Pt2B (platinum boride) in P63/mmc, No. 194, r2SCAN structure
functional: r²SCAN + spin-orbit coupling
remark: the lattice has imaginary phonons at 295 K in one or more functionals
⟨v_F⟩: 5.41 ×10⁵ m/s

B2 InLa, r2SCAN structure
functional: LAK
remark: the lattice has imaginary phonons at 295 K in one or more functionals
⟨v_F⟩: 7.03 ×10⁵ m/s

intermetallic YCoGa5 in P4/mmm, No. 123, r2SCAN structure
functional: HSE
⟨v_F⟩: 9.12 ×10⁵ m/s

Cu3S4Sb in Pmn21, No. 31, r2SCAN structure, axes c < b < a
functional: r²SCAN
remark: its Fermi surface is small, so slight doping could change this greatly; it has a gap, or nearly one, in some functional, so may be no metal
⟨v_F⟩: 1.80 ×10⁵ m/s

breithauptite (NiSb) in P63/mmc, r2SCAN structure
functional: LAK
⟨v_F⟩: 8.81 ×10⁵ m/s

TaRhSi in Pnma, r2SCAN structure, axes b < a < c
functional: r²SCAN + spin-orbit coupling
⟨v_F⟩: 2.97 ×10⁵ m/s

BaPd2As2 in P4/mmm, r2SCAN structure
functional: HSE
⟨v_F⟩: 9.87 ×10⁵ m/s

ZrCo3B2 in R-3m, r2SCAN structure
functional: HSE
⟨v_F⟩: 5.21 ×10⁵ m/s

B33 nitinol in Cmcm, No. 63, r2SCAN structure, axes a < c < b
functional: GGA-PBEsol
⟨v_F⟩: 3.37 ×10⁵ m/s

Cu3Au-type Ir3Sc, r2SCAN structure
functional: LAK
⟨v_F⟩: 5.25 ×10⁵ m/s

L12 Ag3Mg in Pm-3m, No. 221, r2SCAN structure
functional: GGA-PBEsol
⟨v_F⟩: 13.1 ×10⁵ m/s

LaNiSi (lanthanum nickel silicide) in I41md, No. 109, r2SCAN structure
functional: r²SCAN + spin-orbit coupling
⟨v_F⟩: 3.09 ×10⁵ m/s

HfNiGe (hafnium nickel germanide) in Pnma, No. 62, r2SCAN structure, axes b < a < c
functional: HSE
remark: its Fermi surface is small, so slight doping could change this greatly
⟨v_F⟩: 4.34 ×10⁵ m/s

intermetallic Sr3Hg2 in P4/mbm, No. 127, r2SCAN structure
functional: LAK
remark: a lower, magnetic state may exist
⟨v_F⟩: 4.11 ×10⁵ m/s

O6Re2Sb in C2/c, No. 15, r2SCAN structure, axes b < c < a
functional: LAK
⟨v_F⟩: 3.63 ×10⁵ m/s

Heusler Cu2GaSc, r2SCAN structure
functional: r²SCAN
⟨v_F⟩: 6.88 ×10⁵ m/s

Heusler GaNi2Ta, r2SCAN structure
functional: r²SCAN + spin-orbit coupling
remark: the lattice has imaginary phonons at 295 K in one or more functionals
⟨v_F⟩: 4.37 ×10⁵ m/s

NaCl-type yttrium monosulfide, r2SCAN structure
functional: HSE
⟨v_F⟩: 10.7 ×10⁵ m/s

intermetallic PtAg3 in Pm-3m, No. 221, r2SCAN structure
functional: r²SCAN + spin-orbit coupling
⟨v_F⟩: 10.2 ×10⁵ m/s

face-centered cubic thallium, r2SCAN structure
functional: LAK
remark: the lattice has imaginary phonons at 295 K in one or more functionals
⟨v_F⟩: 12.8 ×10⁵ m/s

Ni2HfSb (nickel hafnium antimonide) in P63/mmc, No. 194, r2SCAN structure
functional: GGA-PBEsol
⟨v_F⟩: 3.36 ×10⁵ m/s

rock-salt tantalum carbide, r2SCAN structure
functional: LAK
⟨v_F⟩: 10.6 ×10⁵ m/s

post-perovskite IrNaO3, r2SCAN structure, axes a < c < b
functional: LAK
⟨v_F⟩: 3.10 ×10⁵ m/s

intermetallic ZrCu5 in F-43m, No. 216, r2SCAN structure
functional: LAK
⟨v_F⟩: 3.88 ×10⁵ m/s

SrCu2Si2 (strontium copper silicide) in I4/mmm, No. 139, r2SCAN structure
functional: r²SCAN + spin-orbit coupling
⟨v_F⟩: 8.63 ×10⁵ m/s

Chevrel-phase Mo6Se8Y, r2SCAN structure
functional: HSE
⟨v_F⟩: 1.68 ×10⁵ m/s

mercury in P6/mmm, No. 191, r2SCAN structure
functional: LAK
remark: the lattice has imaginary phonons at 295 K in one or more functionals
⟨v_F⟩: 11.4 ×10⁵ m/s

Zr2Al4C5 (zirconium aluminum carbide) in R-3m, No. 166, r2SCAN structure
functional: r²SCAN + spin-orbit coupling
⟨v_F⟩: 4.41 ×10⁵ m/s

C14 Laves phase Au2K in P63/mmc, No. 194, r2SCAN structure
functional: HSE
⟨v_F⟩: 10.7 ×10⁵ m/s

Nb3Al2C (niobium aluminum carbide) in P4132, No. 213, r2SCAN structure
functional: r²SCAN + spin-orbit coupling
⟨v_F⟩: 3.05 ×10⁵ m/s

Sc5Pt9Si7 in P-6, r2SCAN structure
functional: r²SCAN + spin-orbit coupling
⟨v_F⟩: 2.64 ×10⁵ m/s

intermetallic LaAuAl3 in I4mm, No. 107, r2SCAN structure
functional: GGA-PBEsol
⟨v_F⟩: 7.42 ×10⁵ m/s